Simulation summary

Q: What does ωB97M-V/SMD//B3LYP-D4 with no outer waters give for FeCl6³⁻ (aq) (octahedrally coordinated, sextet spin state)?
A: The Wiberg bond order from Fe to Cl is 0.33.